* C16H12N2O4S in P-1: r2SCAN+rVV10 conduction-band effective mass at 14° from [1−11] 1.4 mₑ, conduction-band effective mass at 10° from [011] 2.5 mₑ, electron mass in a direction 26° away from the perpendicular to the b–c plane 3.8 mₑ
* C7H8KNO3 in P21/c: r2SCAN+rVV10 shifted to the HSE06 gap RI (long-wavelength limit) 1.72, high-frequency dielectric constant ε∞ 2.97, refractive index n (λ = 589 nm) 1.77, long-wavelength refractive-index anisotropy 0.175, double refraction for 589 nm light 0.198, Abbe number Vd 21
* BaSrAl2Ge2 in P-3m1: r²SCAN density of states at the Fermi level 0.43 per eV per atom
* NiRhCu2 in C2/m: r²SCAN total magnetic moment per atom 0.21 μB per atom
* Na3Br2Cl in Immm: r2SCAN+rVV10 shifted to the HSE06 gap RI (long-wavelength limit) 1.66, high-frequency dielectric constant ε∞ 2.76, refractive index n (λ = 589 nm) 1.68, long-wavelength refractive-index anisotropy 0.001, double refraction for 589 nm light 0.001, Abbe number Vd 40
* CsTlCo2Cl8 in P-1: HSE maximum absolute site-projected moment within Co spheres 2.92 μB, maximum absolute site-projected moment within Cl spheres 0.17 μB
* ordered K0.75Na0.25Si in P21/c: HSE calculated E_gap 1.74 eV
* Cu2TiV3(PO4)6 in P1: r2SCAN+U average net Bader charge per Cu atom 1.14 e, average net Bader charge per Ti atom 2.49 e, average net Bader charge per V atom 2.25 e, average net Bader charge per P atom 3.91 e, average net Bader charge per O atom -1.46 e
* UPuCl6 in R-3: r2SCAN+U formation energy relative to the convex hull 72 meV per atom, D_calc 4.60 g cm⁻³
* YCu4Ga in Cmmm: r²SCAN modulus of elasticity in shear 54.2 GPa, elastic modulus (E) 141 GPa, Poisson's ratio (μ) 0.30, D_calc 7.63 g cm⁻³, modulus of hydrostatic compression 120 GPa, universal anisotropy 0.05
* AuIn5Se8 in C2: r2SCAN + spin-orbit coupling spin splitting of the valence band 2 meV, valence-band spin-splitting coefficient α 0.43 eV Å, spin-splitting energy ΔE (CB) 0.00 meV, conduction band spin splitting parameter αc 0.13 eV Å
* C11H12O5 in Cc: r2SCAN+rVV10 electron effective mass along b 8.8 mₑ, electron mass in a direction 18° away from the perpendicular to the b–c plane 10 mₑ, effective mass of electrons at an angle of 18° to the crystallographic c axis 25 mₑ
* Ba2Pt4GeAs3 in P-4m2: r²SCAN ΔHf -0.82 eV atom⁻¹
* SrHgSn in P63mc: r²SCAN ΔHf -0.64 eV atom⁻¹
* C32H28F6N8O4Zn in P-1: r2SCAN+rVV10 Zn 3d PDOS per atom integrated over occupied states 10, DOS-weighted average of E − E_VBM over occupied Zn 3d states -3.67 eV, C 2p PDOS per atom integrated over occupied states 2.6, DOS-weighted average of E − E_VBM over occupied C 2p states -4.73 eV, O 2p PDOS per atom integrated over occupied states 4.7, DOS-weighted average of E − E_VBM over occupied O 2p states -2.67 eV
* La2Cu2Zn3 in C2/m: r²SCAN La 5d PDOS per atom integrated over occupied states 2.7, normalized first moment of the occupied La 5d projected density of states about EF -1.84 eV, La 4f PDOS per atom integrated over occupied states 0.2, normalized first moment of the occupied La 4f projected density of states about EF -1.48 eV, Cu 3d PDOS per atom integrated over occupied states 9.7, normalized first moment of the occupied Cu 3d projected density of states about EF -3.29 eV
* RbMnZnH6 in P-6m2: r2SCAN shifted to the HSE06 gap RI (long-wavelength limit) 2.09, high-frequency dielectric constant ε∞ 4.36, refractive index n (λ = 589 nm) 3.23, long-wavelength refractive-index anisotropy 0.409, double refraction for 589 nm light 1.873, direct-transition absorption onset at α = 1 × 10⁴ cm⁻¹ 2.12 eV
* LaSnBi in Cmcm: r2SCAN+rVV10 ρ × λ (worst axis) 92.4 ×10⁻¹⁶ Ω m²
* C18H9BO3 in C2/c: r2SCAN+rVV10 formation energy relative to the convex hull 332 meV per atom, atomisation energy per atom 5.73 eV atom⁻¹, D_calc 1.62 g cm⁻³
* Y4Rh7Ge6 in Im-3m: r²SCAN elastic modulus c11 238 GPa, elastic modulus c12 96.6 GPa, elastic modulus c44 93.4 GPa
* Li4PaPu3S8 in R-3m: r²SCAN Pa local moment 1.01 μB, Pu local moment 4.89 μB
* HfCo2Si2 in I4/mmm: r²SCAN Hf 5d partial density of states at the Fermi level per eV per Hf atom 0.59, Co 3d partial density of states at the Fermi level per eV per Co atom 0.52, Si 3p partial density of states at the Fermi level per eV per Si atom 0.12
* Y5SbS5 in C2/m: r2SCAN+rVV10 interband imaginary permittivity ε″ at 0.5 eV 8.5, interband imaginary permittivity ε″ at 0.75 eV 7.9, interband imaginary permittivity ε″ at 1 eV 3.5, interband imaginary permittivity ε″ at 1.25 eV 2.8, interband imaginary permittivity ε″ at 1.5 eV 1.6, interband imaginary permittivity ε″ at 2 eV 0.73
* Sr2Ag5In4 in Fmmm: r²SCAN ρ × λ (worst axis) 26.8 ×10⁻¹⁶ Ω m²